Calculated properties

| Formula | Symmetry | System | Method | Remark | Result |
|---|---|---|---|---|---|
| Ti occupying Mo sites at a symmetric tilt boundary in C11b MoSi2 (boundary plane (112), tilt axis [1-10]) | - | with 1.22 solute atoms per square nanometre | LAK + Landauer transport | the same calculation in r2SCAN missed its lab check on pure metals' clean boundaries; may not be converged; sensitive to the cell, as the crystal has few channels | solute contribution to the specific grain boundary resistance 24.0 fΩ m²; area-specific resistance 40.3 fΩ m²; electron reflection coefficient R (mean) 82.4 %; Landauer G/A 0.02043 ×10¹⁵ S/m² |
| InGaZnO4 quenched into the amorphous state at 270 K ps⁻¹ | - | O atom (bonded to 1 In, 1 Ga and 1 Zn; 2.38 Å from the defect) at interstitial H (charge -1; as H on metal; nearest metals Ga at 1.6 Å, Ga at 2.2 Å, In at 2.2 Å, Ga at 2.8 Å and Zn at 3.0 Å) | LAK on r²SCAN geometries | such values missed their lab check; a learned potential made the glass; usually not the lowest form at this charge | ¹⁷O quadrupole coupling constant (C_Q) 5.27 MHz |
| non-crystalline HfOF2 | - | reaction HfCl2* + 2 F* → Hf vacancy + HfF2Cl2(g) at a top Hf atom (originally bonded to 6 F), surface area of 1.39 nm² per cell | rev-vdW-DF2//r²SCAN+rVV10 | not checked against measurements; one site of one small amorphous model | energy change on desorption of the etch product 2.15 eV |
| monoclinic Hf0.5Zr0.5O2 of space group P21/c doped with Ga at a 6.25% cation-site fraction and F at a 3.12% anion-site fraction | - | zero stress, one Hf15Zr15Ga2O62F2 special quasirandom structure (SQS) | HSE06 | not checked against measurements | calculated band-gap energy (counting any defect levels) 5.44 eV |
| pristine Mo(110) | - | Mo(CO)6 adsorbed on a full inhibitor layer of (dimethylamino)trimethylsilane (bound by SiMe3(NMe2) → SiC5H14N* + ½ H2; 2.0 per nm²), less one molecule per cell,, A = 1.54 nm² per cell | transition-state theory on rev-vdW-DF2//r²SCAN+rVV10 | not checked against measurements; the adsorbed molecule has taken so much charge that it has all but reacted; with estimated vibrations | molecular desorption activation energy from the local Arrhenius slope at 250 °C 5.34 eV; lg(k_des/s⁻¹), molecular desorption, T = 150 °C -43.1; lg(k_des/s⁻¹), molecular desorption, T = 250 °C -30.9; lg(k_des/s⁻¹), molecular desorption, T = 350 °C -22.7 |
| amorphous indium-gallium oxide (3:1 In:Ga) | - | O atom (bonded to 4 In; to 3 In without the defect; 3.26 Å from the defect) at an O vacancy holding one H (charge -1; as H on metal; the missing O was bonded to 3 In and 1 Ga; nearest metals Ga at 1.3 Å, In at 1.7 Å, In at 2.6 Å, In at 2.6 Å and In at 3.7 Å) | r2SCAN | not checked against measurements; a learned potential made the glass; metals trap two of the electrons, and in HSE06 such forms are almost never as stable as charge +1; without the cell's charged background, about 0.2 eV higher per unit of positive charge; with the core hole its sign may differ | ΔE_B(O 1s, initial state) with respect to the pristine-film O average -0.15 eV; initial-state ΔBE(O 1s) vs. the same atom without the defect 0.10 eV |
| STHs (O-O peroxide defect, q = +2) in a-In-Zn-O (In/Zn = 1/2) | - | average over sites at the VBM | DD-PBE0 | a learned potential made the glass; not checked against measurements, and a related check on crystals missed | (0/+2) charge transition level below the CBM 1.68 eV; (0/+2) charge transition level above the VBM 1.04 eV |
| the aqueous half-reaction [Co(NH3)2(H2O)4]³⁺ + e⁻ ⇌ [Co(NH3)2(H2O)4]²⁺ | - | - | ωB97M-V/SMD//B3LYP-D4 with no outer waters and a literature proton hydration energy | this method missed its lab check; the method's mean absolute error on like measurements is 0.49 V | standard-state reduction potential referenced to SHE 2.06 V |
| oxygen vacancy in TiN(001)/a-Al2O3/TiN(001) stack with oxygen content raised by 5.2 atoms per nm² | - | distance to the outermost electrode plane 9.3 Å, interface 2, in am-Al2O3, coordination 4 Al, sheet density 8.6×10¹³ cm⁻² | LAK | one site in one model; includes a wider rearrangement of the stack; a lone defect's would differ; not checked against measurements | defect formation energy at the electrode Fermi level, referenced to O2 molecules 4.08 eV; scavenging energy for moving this site's O to an interstitial site inside the electrode (negative = favourable) 5.79 eV; O scavenging energy with this site's O substituting at an already empty N site in the electrode (negative = energy gain) -0.66 eV |
| pyrrole adsorbed on Si(100)-(2×1), with one OH and one H on each dimer, and every OH on the same side of the row | - | intact molecule, surface coverage 0.85 nm^-2 | r²SCAN+rVV10 | - | Bader charge on the adsorbate (net, positive for electron loss) 0.02 e; shift in the local vacuum level above the surface upon adsorption 0.16 eV |
| pair of neutral Ar and Te atoms in vacuum | - | lowest-energy electronic solution found, vs. two non-interacting atoms | scalar-relativistic PBE0 | not checked against measurements | potential energy of interaction with the atoms 3.25 Å apart 0.092 eV; potential energy of interaction with the atoms 3.5 Å apart 0.032 eV |
| wurtzite AlN with Ca on 33.3% of the cation sites and Ta on 16.7% of the cation sites | - | stress-free, one quasi-random Al24Ca16Ta8N48 cell | r2SCAN | the same calculation in r2SCAN+rVV10 missed its lab check; functionals disagree widely | squared thickness-mode coupling factor k_t² 19.8 % |
| Ti(NMe2)4 adsorbed on fluorinated monoclinic ZrO2(-111), with 18.0 F per nm² | - | coverage 0.75 per nm², intact | r²SCAN+rVV10 | the surface is metastable, as it has a lower form; a bond of the surface opens | Bader charge on the adsorbate (net, positive for electron loss) 0.32 e; shift in the local vacuum level above the surface upon adsorption -1.78 eV |
| TaGa3 | I4/mmm | r2SCAN structure | HSE06 + Boltzmann transport with a constant mean free path | the same calculation in r2SCAN missed its lab check; the mean Hall coefficient's sign depends on the scattering that is assumed | ordinary Hall coefficient for B ∥ a and ω_cτ ≪ 1 at 295 K (R_H < 0 for electrons) -14.9 ×10⁻¹⁰ m³/C; ordinary weak-field Hall coefficient at 295 K with the field along the c axis (negative for electron-like carriers) 30.1 ×10⁻¹⁰ m³/C; ordinary ⟨R_H⟩ (295 K, B → 0, orientation average) 0.122 ×10⁻¹⁰ m³/C |
| ZrCp(NMe2)3 adsorbed on Ru(0001), with a full layer of H in fcc hollows | - | intact molecule, surface coverage 0.99 nm^-2 | r²SCAN+rVV10 | at best metastable, as a reacted form is lower in r2SCAN+rVV10 | Bader charge on the adsorbate (net, positive for electron loss) 0.11 e; Δφ upon adsorption -0.76 eV |
| Al2Lu | Fd-3m | jump of one host Al atom into a neighboring Al vacancy, 2.72 Å jump with fractional vector 0.25, 0, 0.25 | PBEsol | not checked against measurements | forward hop barrier 0.69 eV |
| (OH + H)/Ge(100)-(2×1) with one pair on every dimer and all pairs oriented alike along the row | - | band of the bend of GeH bonded to three Ge (6 modes per cell) at the reacting site before the step O-H* + HfCl4 → O-HfCl3* + HCl, in-plane cell area of 1.3 nm² | PBEsol | not checked against measurements; rough, from few k-points | total in-plane IR intensity per cell (both components added) 3200 km/mol |
| gaseous TaCl5(OH2) | - | name: aquapentachlorotantalum | ωB97M-V//ωB97X-D3(BJ) | not checked against measurements | vertical ionization energy 10.80 eV; adiabatic ionisation energy 9.83 eV; EA_vert 2.21 eV; adiabatic EA 2.57 eV; vertical detachment energy of the anion 2.96 eV |
| (001)Si/SiO2 structure (model no. 2) | - | Si atom (bonded to 2 O at 1.60 to 1.62 Å, 1 H at 1.65 Å and 1 Si at 2.26 Å; bonded to the added H; 0.5 Å into the amorphous SiO2 from the interface) at interstitial H (charge +1; 0.2 Å into the Si from the interface) in a stack | HSE06 ΔSCF | atoms' shifts narrowly missed their lab check; one small model of the interface; includes a wider rearrangement of the stack; atoms move off their sites; the frozen core made Si's shifts 12% too large in test molecules | ΔBE (Si 2p, same atom, with defect minus without) 1.23 eV |
| Mg on B's site in free-standing monolayer h-BN | - | - | r²SCAN+rVV10 + spin-orbit coupling | such values missed their lab check | (0/+1) charge transition level above the VBM -0.30 eV; absolute (+1/0) transition level (vacuum level = 0) -6.34 eV; (−1/0) charge transition level above the VBM 1.60 eV; absolute (0/-1) transition level (vacuum level = 0) -4.44 eV |
| scission of SiCl3F* into SiCl3* and F* on the (100) face of the δ phase of Ni2Si terminated by Ni (axes b < a < c) | - | - | r²SCAN+rVV10//rev-vdW-DF2 | the same calculation in rev-vdW-DF2 missed its lab check; only an estimate, as no saddle converged | activation energy from the adsorbed reactant 1.12 eV; apparent activation energy relative to the gas-phase reactant 0.03 eV |
| amorphous Ga2O3 (a-Ga2O3) | - | O atom (bonded to 3 Ga; 2.32 Å from the defect) at an O vacancy holding one H (charge +1; as H on metal; the missing O was bonded to 3 Ga; nearest metals Ga at 1.7 Å, Ga at 1.8 Å, Ga at 2.4 Å, Ga at 3.0 Å and Ga at 3.1 Å) | HSE06 on r²SCAN geometries | such values missed their lab check; a learned potential made the glass; includes a lasting rearrangement of the glass | ¹⁷O quadrupole coupling constant (C_Q) 4.49 MHz |
| the aqueous equilibrium [FeF5(H2O)]²⁻ + F⁻ ⇌ [FeF6]³⁻ + H2O | - | - | ωB97M-V/SMD//B3LYP-D4 with 12 explicit outer waters | this method missed its lab check; the method's mean absolute error on like measurements is 1.8 log units | log stability constant (log₁₀ K) at 25 °C -1.7; standard Gibbs free energy of reaction at 25 °C 9.7 kJ/mol |
| polar orthorhombic (Pca21) ZrO2 with N on 3.12% of the anion sites and compensating vacancies on 1.56% of the O sites | - | (001) film at 0% biaxial strain, Zr32O61N2 cell, single domain, axis 1 the long one and 3 along the polarization as counted from fluorite | r²SCAN+rVV10 | - | e33^clamped-ion 0.63 C m⁻²; internal-strain contribution to the piezoelectric constant e33 -1.89 C m⁻²; clamped-ion elastic constant C33 426 GPa |
| α-quartz SiO2 | P3221 | interstitial O, net spin 1 μB at charge +1 and 0 μB at charge 0, in a metastable form at charge +1 | DD-r²SCAN | - | mass-weighted lattice relaxation ΔQ between the +1 and 0 charge states 2.94 amu^½ Å; maximum ionic displacement between the +1 and 0 charge states 0.35 Å |
| bcc W bicrystal containing interstitial C at an asymmetric Σ75 boundary, (3 -4 0)∥(2 -11 10), misoriented by 52.2° | - | MLIP stability rank 17/135 (rank 1 most stable), solute coverage 0.66 atoms/nm² | r2SCAN | not checked against measurements | energy of segregation from the most favorable bulk W site (negative for exothermic segregation) -2.28 eV |
| gaseous ZrH2⁻ | - | doublet, anion of: zirconium dihydride | ωB97X-D3(BJ) | - | center–ligand internuclear distance R(Zr–H) 1.935 Å; angle subtended at Zr by two H atoms 133 ° |
| interstitial O in amorphous In-Ga-Zn oxide (In:Ga:Zn = 4:1:1) | - | at a site where it rests at charge 0 as a peroxide ion, with O bonded to In at 2.10 Å, In at 2.37 Å, and O bonded to In at 2.23 Å, In at 2.28 Å | r2SCAN | a learned potential made the glass; not checked against measurements, and a related check on crystals missed; the RPA puts such levels lower in energy; one site in one model | (−2/0) charge transition level below the CBM 0.83 eV |
| gaseous ZrOCl2 | - | name: dichlorooxozirconium | ωB97X-D3(BJ) | - | R_Zr–O 1.720 Å; center–ligand internuclear distance R(Zr–Cl) 2.378 Å; angle subtended at Zr by two Cl atoms 127 °; angle between the Zr–Cl and Zr–O bonds 115 ° |
| gas-phase dissociation RuCp(SiH3)(CO) → RuCp(CO) + SiH3 | - | - | ωB97M-V//ωB97X-D3(BJ) | not checked against measurements | dissociation energy at 0 K 3.47 eV |
| amorphous Al2O3 with an amorphous ZrO2 overlayer | - | O atom (bonded to 2 Al at 1.75 to 1.81 Å and 1 Zr at 2.11 Å; 2.2 Å from the defect's centre; 1.2 Å into the amorphous Al2O3 from the interface) at interstitial H (charge -1; 0.1 Å into the amorphous Al2O3 from the interface) in a stack | r²SCAN ΔSCF on HSE06 geometries | atoms' shifts narrowly missed their lab check; one small model of the interface | ΔBE (O 1s, same atom, with defect minus without) -0.71 eV |
| amorphous In-Ga-Zn oxide (In:Ga:Zn = 2:1:1) | - | O atom (bonded to 2 In and 1 Ga; 3.16 Å from the defect) at an O vacancy (charge 0; the missing O was bonded to 1 In, 1 Ga and 1 Zn; nearest metals Ga at 1.5 Å, In at 1.7 Å, Zn at 2.0 Å, Ga at 3.1 Å and Zn at 3.5 Å) | r2SCAN | not checked against measurements; a learned potential made the glass; with the core hole its sign may differ | ΔE_B(O 1s, initial state) with respect to the pristine-film O average -0.10 eV; initial-state ΔBE(O 1s) vs. the same atom without the defect 0.07 eV |